{"compound": "diamond cubic Si", "system": "Ga–B complex (Ga_Si–B_Si), charge -1, spin 1/2, about C3v symmetry, nucleus: Si with 4 Si at 2.36 to 2.37 Å, 6.08 Å from the atom with the most spin, mean of 3 alike", "method": "PBEsol on HSE06 geometries", "remark": "probably depends on the cell's size; the isotropic part lacks core polarization", "isotropic ²⁹Si hyperfine coupling a [MHz]": -4.12, "axial ²⁹Si hyperfine coupling b (A∥ = a + 2b) [MHz]": -2.72}